orthorhombic BaCdGa4O8 in #44 was studied in r²SCANh, of the electrons alone, at long wavelengths, where its n_max − n_min equals 0.035 and its refr. index equals 1.850.
rhombohedral ordered Ba0.8Sr0.2O in #166 was studied in r²SCANh, of the electrons alone, at long wavelengths, where its n_max − n_min equals 0.000 and its refr. index equals 1.914.
orthorhombic Ti3SnO8 in #65 was studied in r²SCAN, of the electrons alone, at long wavelengths, where its n_max − n_min equals 0.226 and its refr. index equals 2.468.
Within r²SCAN, of the electrons alone, at long wavelengths, tetragonal Ga2GeS in #122 is found to have a n_max − n_min of 0.148 and a refr. index of 3.319.
Within r²SCAN, of the electrons alone, at long wavelengths, triclinic AlVO4 in #2 is found to have a n_max − n_min of 0.026 and a refr. index of 1.901.
rhombohedral Ni2FeSbO6 in #146 was studied in HSE06, on the structure from r²SCAN+U, of the electrons alone, at long wavelengths, where its n_max − n_min equals 0.079 and its refr. index equals 2.167.
BaTiOF4 in Pca21 was studied in HSE06, of the electrons alone, at long wavelengths, where its n_max − n_min equals 0.164 and its refr. index equals 1.602.
Within r²SCANh, of the electrons alone, at long wavelengths, BaHgS2 in Pmc21 is found to have a n_max − n_min of 0.028 and a refr. index of 2.371.
Experimentally, BaTiO3 (P4mm) has a size of the birefringence of 0.055 (tetragonal, single crystal, 298 K, negative, n_c - n_a = -0.055) and a refractive index of 2.4 (average index). tetragonal BaTiO3 was studied in HSE06, of the electrons alone, at long wavelengths, where its n_max − n_min equals 0.114 and its refr. index equals 2.216.
Within HSEsol, of the electrons alone, at long wavelengths, monoclinic RbNb2PS10 in #7 is found to have a n_max − n_min of 0.516 and a refr. index of 2.206.
Within HSE06, of the electrons alone, at long wavelengths, Ca4Nb2O9 in P21/c is found to have a n_max − n_min of 0.054 and a refr. index of 1.983.
rhombohedral BaGa2Sb2O7 in #155 was studied in HSE06, of the electrons alone, at long wavelengths, where its n_max − n_min equals 0.118 and its refr. index equals 1.788.
Within r²SCAN, of the electrons alone, at long wavelengths, brannerite-type MgV2O6 in C2/m is found to have a n_max − n_min of 0.381 and a refr. index of 2.162.
orthorhombic La4Ga6O15 in #46 was studied in r²SCAN, of the electrons alone, at long wavelengths, where its n_max − n_min equals 0.038 and its refr. index equals 1.961.
Within HSE06, on the structure from r²SCAN, of the electrons alone, at long wavelengths, monoclinic Sr2LuRuO6 in #14 is found to have a n_max − n_min of 0.014 and a refr. index of 2.219.
Within r²SCANh, of the electrons alone, at long wavelengths, CuPt-ordered GaAlAs2 in R3m is found to have a n_max − n_min of 0.015 and a refr. index of 3.040.
Within r²SCAN, of the electrons alone, at long wavelengths, Sr2P6O17 in P21 is found to have a n_max − n_min of 0.008 and a refr. index of 1.586.
Within r²SCANh, of the electrons alone, at long wavelengths, tetragonal TbAgTe2 in #113 is found to have a n_max − n_min of 0.131 and a refr. index of 3.000.
Within r²SCANh, of the electrons alone, at long wavelengths, hexagonal YGaO3 in #185 is found to have a n_max − n_min of 0.003 and a refr. index of 1.932.
Within r²SCANh, of the electrons alone, at long wavelengths, ilmenite-type ZnTiO3 is found to have a n_max − n_min of 0.209 and a refr. index of 2.224.
Experimentally, CeO2 (Fm-3m) has a refractive index of 2.2 (fluorite, infrared). Within r²SCAN, of the electrons alone, at long wavelengths, ceria (CeO2) is found to have a n_max − n_min of 0.000 and a refr. index of 2.633.
BaZn(BO3)F in P-6 was studied in r²SCAN, of the electrons alone, at long wavelengths, where its n_max − n_min equals 0.045 and its refr. index equals 1.703.
schafarzikite-type ZnSb2O4 was studied in HSE06, of the electrons alone, at long wavelengths, where its n_max − n_min equals 0.087 and its refr. index equals 2.043.
Experiment gives ZnTe (F-43m) a refractive index of 2.8 (zincblende, at 1030 nm). Within r²SCAN, of the electrons alone, at long wavelengths, zinc-blende ZnTe is found to have a n_max − n_min of 0.000 and a refr. index of 2.801.